Relaxed structures from a DFT study of interstitial Ni at the Ga core of the 30° Shockley partial in GaP (F-43m)

They can include metastable forms and reference structures, such as a clean host or a free molecule. Learned potentials proposed many of the starting structures, and made any amorphous part.

The defect in the dipole's cell (Ga288NiP288), relaxed in r2SCAN:
577
Lattice="20.6184 -18.908 0.9328 19.5518 18.908 -0.8187 0 0 15.4207" pbc="T T T"
P 12.016 9.043 -0.341
Ga 27.618 9.834 -0.277
P 16.534 5.896 -0.174
Ga 25.442 6.67 -0.199
P 18.739 9.033 -0.156
P 25.41 9.029 -0.202
Ga 14.261 9.822 -0.222
Ga 20.967 9.815 -0.152
P 14.287 12.188 -0.196
P 21.072 2.742 -0.067
Ga 16.599 3.54 -0.111
Ga 23.291 3.529 -0.092
P 23.223 5.888 -0.147
Ga 18.765 6.674 -0.144
P 20.968 12.175 -0.117
Ga 16.529 12.97 -0.125
Ga 23.189 12.96 -0.145
P 23.211 15.32 -0.072
Ga 21.18 0.384 0.045
P 16.593 15.33 -0.041
Ga 18.834 16.133 -0.017
P 12.471 -0.441 0.141
Ga 14.627 0.397 0.053
Ga 25.828 -2.755 0.232
Ga 12.493 -2.807 0.278
P 28.167 -6.676 0.391
P 30.434 -3.468 0.419
Ga 10.315 -6.058 0.45
Ga 30.41 -5.852 0.49
P 10.346 -3.743 0.456
P 8.068 -6.733 0.57
Ga 5.862 -2.787 0.688
Ga 32.699 -2.704 0.833
P 5.907 -0.41 0.823
Ga 3.758 0.425 0.928
P 39.645 -0.407 1.06
Ga 37.441 0.395 1.117
P 32.863 -0.355 1.228
P 4.059 2.773 1.156
Ga 6.328 3.543 1.22
P 6.384 5.905 1.32
Ga 33.17 3.606 1.453
P 33.199 5.955 1.476
Ga 8.639 6.661 1.501
P 9.214 -0.601 1.615
P 10.986 2.697 1.625
P 30.957 2.904 1.633
Ga 28.745 6.75 1.622
P 28.739 9.092 1.636
Ga 10.896 9.854 1.563
Ga 13.214 3.53 1.733
P 13.162 5.891 1.66
P 26.561 5.889 1.716
Ga 15.401 6.677 1.739
P 15.386 9.039 1.718
Ga 24.3 9.812 1.734
P 17.724 2.747 1.84
P 24.416 2.746 1.835
Ga 19.949 3.53 1.848
Ga 26.64 3.515 1.764
P 19.884 5.888 1.791
Ga 22.108 6.67 1.781
P 22.079 9.03 1.772
Ga 17.622 9.82 1.769
P 17.637 12.182 1.804
P 24.294 12.17 1.764
Ga 19.867 12.969 1.821
P 28.885 -0.419 1.913
Ga 24.528 0.389 1.941
P 19.919 15.331 1.902
Ga 22.144 16.131 1.884
P 15.649 -0.399 2.033
P 22.318 -0.406 1.975
Ga 11.305 0.375 1.994
Ga 17.86 0.392 1.991
P 18.013 -16.144 2.121
Ga 20.235 -15.344 2.089
P 20.232 -3.545 2.108
Ga 15.778 -2.758 2.133
Ga 22.456 -2.762 2.112
P 20.295 -12.983 2.164
Ga 15.863 -12.181 2.221
Ga 22.526 -12.198 2.175
P 15.867 -9.825 2.245
P 22.548 -9.836 2.203
Ga 24.784 -9.055 2.247
Ga 18.087 -9.044 2.203
P 18.066 -6.685 2.187
P 24.776 -6.693 2.222
Ga 20.289 -5.903 2.173
P 13.572 -3.56 2.222
P 26.972 -3.543 2.204
Ga 30.929 0.632 2.228
Ga 13.612 -5.919 2.263
Ga 27.013 -5.903 2.292
Ga 9.19 -2.889 2.308
Ga 29.208 -2.729 2.268
P 29.279 -9.867 2.394
Ga 11.419 -9.072 2.371
P 11.404 -6.722 2.399
P 31.536 -6.675 2.452
Ga 6.955 -5.957 2.511
P 6.973 -3.606 2.562
Ga 7.215 0.392 2.63
Ga 33.787 -5.914 2.655
P 33.842 -3.551 2.74
Ga 36.106 -2.778 2.828
P 2.734 -0.407 2.861
Ga 0.535 0.403 2.917
P 36.338 -0.418 3.027
Ga 34.144 0.362 3.123
P 7.5 2.711 3.134
P 34.254 2.753 3.333
Ga 32.095 6.724 3.424
Ga 9.779 3.445 3.478
P 9.774 5.835 3.46
P 29.855 6.026 3.54
P 12.016 9.04 3.516
Ga 29.888 3.702 3.568
Ga 12.014 6.662 3.563
Ga 25.446 6.677 3.647
P 25.416 9.038 3.65
Ga 14.258 9.826 3.635
Ga 27.627 9.844 3.579
P 14.35 2.742 3.702
P 27.734 2.748 3.699
Ga 16.588 3.529 3.748
P 16.528 5.889 3.682
P 23.228 5.89 3.706
Ga 18.761 6.672 3.711
P 18.74 9.032 3.698
Ga 20.969 9.818 3.703
P 14.279 12.194 3.663
P 20.98 12.181 3.736
Ga 16.521 12.97 3.734
Ga 23.204 12.97 3.708
Ga 27.801 0.364 3.843
P 21.076 2.744 3.784
Ga 23.292 3.53 3.755
P 16.577 15.331 3.824
P 23.257 15.335 3.779
Ga 18.815 16.131 3.843
P 19 -0.402 3.911
P 25.602 -0.408 3.906
Ga 14.473 0.392 3.931
Ga 21.206 0.387 3.892
P 21.334 -16.138 4.011
Ga 23.571 -15.34 4.023
Ga 19.114 -2.759 4.027
P 12.23 -0.417 4.039
Ga 16.907 -15.349 4.067
P 16.961 -12.983 4.132
P 23.64 -12.98 4.106
Ga 19.183 -12.195 4.1
P 19.198 -9.833 4.128
Ga 21.426 -9.049 4.127
P 21.41 -6.689 4.109
Ga 16.953 -5.906 4.117
Ga 23.642 -5.91 4.134
P 23.586 -3.551 4.063
P 16.9 -3.548 4.057
Ga 12.44 -2.77 4.137
Ga 25.816 -2.758 4.096
Ga 25.883 -12.2 4.17
P 25.915 -9.833 4.188
Ga 14.758 -9.05 4.184
P 14.737 -6.695 4.175
P 28.171 -6.67 4.246
P 12.545 -9.841 4.267
Ga 28.159 -9.048 4.295
Ga 10.259 -5.899 4.315
Ga 30.415 -5.842 4.342
P 10.221 -3.508 4.327
P 30.445 -3.457 4.257
P 8.058 -6.711 4.427
Ga 5.935 -2.787 4.536
P 6.188 -0.42 4.632
Ga 32.734 -2.734 4.673
Ga 3.941 0.398 4.75
Ga 31.006 0.628 4.716
P 39.58 -0.408 4.931
Ga 37.379 0.398 5
P 4.091 2.761 5.001
P 33.057 -0.412 5.07
Ga 6.347 3.532 5.06
P 6.394 5.899 5.163
Ga 33.189 3.611 5.28
P 33.207 5.958 5.332
Ga 8.644 6.662 5.349
P 30.994 2.87 5.434
Ga 10.895 9.858 5.417
P 10.943 2.673 5.505
P 13.151 5.874 5.519
Ga 28.749 6.744 5.488
P 28.738 9.088 5.493
Ga 13.194 3.506 5.598
Ga 26.604 3.543 5.606
P 19.885 5.888 5.644
P 26.552 5.906 5.572
Ga 15.393 6.667 5.594
Ga 22.108 6.669 5.632
P 15.383 9.032 5.571
P 22.077 9.028 5.626
Ga 17.621 9.815 5.623
Ga 24.297 9.808 5.588
P 24.288 12.164 5.624
P 29.07 -0.345 5.735
P 17.728 2.747 5.691
P 24.396 2.746 5.692
Ga 19.951 3.53 5.7
P 17.64 12.177 5.655
Ga 19.87 12.968 5.671
P 19.926 15.33 5.746
Ga 22.151 16.136 5.723
P 15.669 -0.405 5.83
P 22.297 -0.407 5.844
Ga 17.873 0.391 5.812
Ga 24.499 0.387 5.817
Ga 20.225 -15.342 5.948
P 18.001 -16.141 5.981
P 20.292 -12.98 6.02
Ga 22.522 -12.189 6.032
P 18.065 -6.685 6.048
Ga 20.288 -5.904 6.032
P 13.575 -3.566 6.044
P 20.229 -3.546 5.97
Ga 15.779 -2.763 5.973
Ga 22.452 -2.762 5.971
Ga 11.175 0.365 6.044
Ga 15.868 -12.178 6.075
P 15.868 -9.823 6.105
P 22.55 -9.828 6.058
Ga 18.089 -9.043 6.061
Ga 24.787 -9.046 6.104
P 24.785 -6.682 6.077
Ga 13.616 -5.924 6.103
Ga 27.025 -5.886 6.146
P 26.996 -3.52 6.055
Ga 29.235 -2.681 6.1
P 29.281 -9.866 6.247
Ga 11.417 -9.076 6.194
P 11.406 -6.728 6.19
P 31.533 -6.67 6.307
Ga 6.947 -5.965 6.378
Ga 9.157 -2.886 6.377
Ga 33.782 -5.909 6.52
P 6.948 -3.619 6.456
P 33.828 -3.545 6.618
P 2.767 -0.4 6.649
Ga 36.089 -2.766 6.695
Ga 0.563 0.404 6.723
Ga 7.083 0.411 6.684
P 36.269 -0.402 6.924
Ga 34.058 0.422 7.044
P 7.462 2.739 7.012
P 9.156 -0.594 7.063
P 34.24 2.787 7.195
Ga 9.756 3.465 7.348
P 9.766 5.847 7.318
Ga 32.087 6.729 7.277
Ga 29.888 3.6 7.377
P 29.869 5.958 7.38
Ga 12.01 6.665 7.418
P 12.017 9.041 7.369
Ga 27.616 9.837 7.431
P 27.706 2.776 7.536
P 16.533 5.896 7.536
Ga 25.436 6.675 7.506
P 25.408 9.033 7.506
Ga 14.261 9.822 7.488
P 14.287 12.188 7.514
Ga 27.876 0.423 7.614
P 14.373 2.742 7.556
P 21.067 2.742 7.641
Ga 16.598 3.54 7.6
Ga 23.283 3.53 7.614
P 23.22 5.889 7.562
Ga 18.765 6.674 7.566
P 18.739 9.033 7.554
Ga 20.966 9.815 7.558
P 20.968 12.176 7.593
Ga 16.529 12.969 7.585
Ga 23.188 12.96 7.564
P 23.211 15.32 7.638
P 25.662 -0.392 7.728
P 16.594 15.33 7.668
Ga 18.835 16.133 7.692
P 18.961 -0.4 7.773
Ga 14.626 0.397 7.763
Ga 21.174 0.384 7.754
P 21.343 -16.138 7.856
Ga 16.906 -15.344 7.928
Ga 23.581 -15.342 7.865
P 16.883 -3.543 7.915
P 23.597 -3.543 7.915
Ga 19.1 -2.757 7.883
Ga 25.828 -2.745 7.943
P 12.471 -0.441 7.851
P 16.962 -12.98 7.99
P 23.644 -12.981 7.952
Ga 19.184 -12.194 7.957
Ga 25.888 -12.208 8.018
P 19.202 -9.832 7.984
P 25.917 -9.839 8.041
Ga 14.747 -9.048 8.04
Ga 21.429 -9.047 7.984
P 14.722 -6.689 8.033
P 21.416 -6.686 7.964
Ga 16.941 -5.903 7.973
Ga 23.648 -5.903 7.988
Ga 12.493 -2.807 7.988
P 12.525 -9.822 8.122
Ga 28.159 -9.05 8.149
P 28.169 -6.672 8.102
P 30.427 -3.452 8.11
Ga 10.315 -6.058 8.161
Ga 30.409 -5.838 8.197
P 10.345 -3.743 8.167
P 8.067 -6.731 8.28
Ga 5.862 -2.786 8.399
Ga 32.694 -2.702 8.54
P 5.907 -0.409 8.534
Ga 3.758 0.426 8.639
P 39.647 -0.407 8.768
Ga 37.445 0.396 8.824
P 32.871 -0.354 8.937
P 4.059 2.774 8.866
Ga 6.329 3.543 8.93
P 6.384 5.905 9.03
Ga 33.167 3.606 9.152
P 33.2 5.955 9.185
Ga 8.639 6.662 9.211
P 9.214 -0.6 9.326
P 10.986 2.697 9.336
P 30.952 2.901 9.309
Ga 28.751 6.742 9.31
P 28.739 9.086 9.337
Ga 10.896 9.856 9.271
Ga 13.214 3.53 9.444
P 13.162 5.891 9.37
P 26.555 5.908 9.425
Ga 15.401 6.677 9.45
P 15.386 9.039 9.429
Ga 24.298 9.814 9.443
P 24.401 2.749 9.544
Ga 26.609 3.545 9.478
P 19.883 5.888 9.502
Ga 22.107 6.671 9.491
P 22.078 9.03 9.482
Ga 17.622 9.82 9.48
P 17.637 12.182 9.515
P 24.293 12.171 9.474
Ga 19.867 12.969 9.532
P 28.887 -0.39 9.58
Ga 24.525 0.389 9.64
P 17.723 2.747 9.551
Ga 19.948 3.53 9.559
P 19.918 15.331 9.613
Ga 22.144 16.131 9.594
P 15.649 -0.4 9.744
P 22.316 -0.404 9.681
Ga 11.305 0.375 9.705
Ga 17.86 0.392 9.702
P 18.016 -16.143 9.829
Ga 20.237 -15.344 9.798
P 20.233 -3.544 9.818
Ga 15.777 -2.758 9.844
Ga 22.457 -2.76 9.822
P 20.297 -12.983 9.874
Ga 15.864 -12.181 9.931
Ga 22.527 -12.196 9.885
P 22.55 -9.834 9.913
Ga 18.087 -9.044 9.913
P 18.066 -6.685 9.898
P 24.779 -6.689 9.932
Ga 20.29 -5.902 9.883
P 13.572 -3.561 9.933
P 26.976 -3.535 9.912
Ga 30.935 0.643 9.919
P 15.867 -9.825 9.955
Ga 24.786 -9.052 9.957
Ga 13.611 -5.92 9.973
Ga 27.016 -5.897 10.003
Ga 9.19 -2.888 10.018
Ga 29.208 -2.709 9.963
P 29.28 -9.866 10.104
Ga 11.417 -9.074 10.081
P 11.404 -6.724 10.109
P 31.536 -6.674 10.156
Ga 6.954 -5.956 10.221
P 6.973 -3.605 10.272
Ga 7.214 0.393 10.341
Ga 33.787 -5.913 10.363
P 33.84 -3.551 10.447
Ga 36.106 -2.779 10.536
P 2.733 -0.408 10.572
Ga 0.535 0.403 10.628
P 36.347 -0.421 10.733
Ga 34.158 0.362 10.829
P 7.5 2.711 10.845
P 34.255 2.751 11.033
Ga 32.096 6.719 11.134
Ga 9.779 3.446 11.189
Ga 29.871 3.712 11.237
P 9.774 5.835 11.171
P 29.851 6.034 11.235
P 12.016 9.041 11.225
Ga 12.013 6.663 11.273
Ga 14.258 9.827 11.345
Ga 27.629 9.842 11.283
P 14.35 2.742 11.414
P 27.721 2.762 11.395
P 16.528 5.889 11.393
P 23.228 5.892 11.415
Ga 18.762 6.672 11.423
Ga 25.443 6.686 11.359
P 18.741 9.032 11.409
P 25.415 9.044 11.36
Ga 20.969 9.818 11.414
P 14.278 12.195 11.372
P 20.98 12.181 11.447
Ga 16.521 12.97 11.445
Ga 23.204 12.97 11.419
Ga 27.786 0.38 11.509
P 21.075 2.745 11.495
Ga 16.589 3.529 11.459
Ga 23.29 3.532 11.469
P 16.575 15.331 11.534
P 23.257 15.335 11.49
P 19.002 -0.402 11.621
P 25.594 -0.406 11.604
Ga 14.474 0.392 11.642
Ga 21.208 0.388 11.601
Ga 18.813 16.13 11.553
P 21.333 -16.138 11.722
Ga 23.571 -15.34 11.733
Ga 19.114 -2.759 11.737
P 12.23 -0.417 11.75
Ga 16.907 -15.349 11.772
P 16.962 -12.984 11.842
P 23.64 -12.98 11.816
Ga 19.183 -12.195 11.81
P 19.198 -9.833 11.838
Ga 21.426 -9.049 11.837
P 21.41 -6.688 11.819
Ga 16.953 -5.906 11.827
Ga 23.642 -5.909 11.844
P 16.901 -3.548 11.767
P 23.589 -3.549 11.773
Ga 12.44 -2.77 11.848
Ga 25.82 -2.756 11.806
Ga 25.883 -12.2 11.88
P 25.915 -9.834 11.898
Ga 14.758 -9.05 11.894
P 14.738 -6.696 11.885
P 12.546 -9.845 11.977
Ga 28.16 -9.047 12.005
P 28.173 -6.67 11.955
Ga 10.26 -5.899 12.024
Ga 30.417 -5.84 12.045
P 10.221 -3.508 12.037
P 30.445 -3.455 11.961
P 8.059 -6.713 12.135
Ga 5.934 -2.787 12.247
P 6.187 -0.42 12.343
Ga 32.735 -2.735 12.382
Ga 31.035 0.605 12.378
Ga 3.94 0.398 12.461
P 39.58 -0.408 12.642
Ga 37.379 0.397 12.711
P 4.09 2.76 12.711
P 33.08 -0.416 12.775
Ga 6.347 3.532 12.77
P 6.394 5.898 12.874
Ga 33.201 3.583 13
P 33.206 5.942 13.04
P 30.977 2.938 13.124
Ga 8.643 6.662 13.059
Ga 10.895 9.858 13.126
P 10.943 2.673 13.216
P 13.15 5.875 13.229
Ga 28.742 6.75 13.181
P 28.738 9.092 13.201
Ga 13.194 3.507 13.309
Ga 26.614 3.548 13.318
P 26.55 5.91 13.28
Ga 15.393 6.668 13.304
Ga 22.11 6.669 13.345
P 15.383 9.032 13.282
P 22.078 9.028 13.337
Ga 17.62 9.815 13.333
Ga 24.298 9.807 13.301
P 24.288 12.164 13.336
P 29.021 -0.421 13.385
P 17.73 2.747 13.403
P 24.403 2.752 13.403
Ga 19.953 3.53 13.413
P 19.886 5.888 13.356
P 17.639 12.177 13.366
Ga 19.87 12.968 13.382
Ga 22.151 16.136 13.434
P 15.671 -0.404 13.54
Ga 17.876 0.392 13.523
Ga 24.502 0.395 13.518
P 19.925 15.33 13.457
P 22.301 -0.405 13.554
P 17.997 -16.142 13.689
Ga 20.222 -15.343 13.658
P 20.29 -12.982 13.731
Ga 22.521 -12.191 13.742
Ga 20.288 -5.904 13.741
P 20.23 -3.545 13.68
Ga 15.78 -2.762 13.683
Ga 22.454 -2.762 13.68
Ga 15.864 -12.182 13.783
P 15.868 -9.825 13.814
P 22.548 -9.83 13.768
Ga 18.088 -9.044 13.771
Ga 24.785 -9.049 13.814
P 18.065 -6.685 13.758
P 24.782 -6.687 13.787
Ga 13.616 -5.923 13.813
P 13.575 -3.565 13.754
P 26.997 -3.528 13.765
Ga 29.252 -2.727 13.838
Ga 11.175 0.365 13.755
Ga 11.419 -9.075 13.902
P 11.407 -6.727 13.9
Ga 27.021 -5.893 13.855
P 29.281 -9.867 13.957
P 31.532 -6.671 14.014
Ga 6.949 -5.968 14.088
Ga 9.157 -2.886 14.087
Ga 33.781 -5.911 14.231
P 6.949 -3.621 14.166
Ni 29.658 1.499 14.152
P 33.827 -3.547 14.329
Ga 36.088 -2.767 14.405
P 2.765 -0.4 14.361
Ga 0.561 0.404 14.434
Ga 7.082 0.411 14.395
P 36.27 -0.404 14.636
P 7.461 2.739 14.722
P 9.155 -0.594 14.773
Ga 34.057 0.415 14.759
P 34.241 2.777 14.918
P 9.766 5.847 15.028
Ga 32.1 6.735 14.983
Ga 9.756 3.465 15.058
P 29.864 6.016 15.096
Ga 12.01 6.666 15.128
P 27.736 2.757 15.223
Ga 29.904 3.701 15.153
P 14.373 2.742 15.266
P 25.644 -0.399 15.44
Ga 27.856 0.347 15.363
P 18.965 -0.399 15.484
P 21.341 -16.139 15.567
Ga 16.906 -15.345 15.639
Ga 23.579 -15.343 15.576
P 16.884 -3.542 15.625
P 23.595 -3.546 15.625
Ga 19.102 -2.756 15.593
P 16.959 -12.982 15.7
P 23.643 -12.983 15.663
Ga 19.181 -12.195 15.667
Ga 25.887 -12.21 15.729
P 19.2 -9.833 15.694
Ga 14.75 -9.044 15.75
Ga 21.428 -9.048 15.694
P 14.724 -6.686 15.743
P 21.414 -6.688 15.675
Ga 16.943 -5.901 15.684
Ga 23.646 -5.906 15.698
P 12.529 -9.817 15.832
P 25.915 -9.841 15.752
Ga 28.158 -9.053 15.859
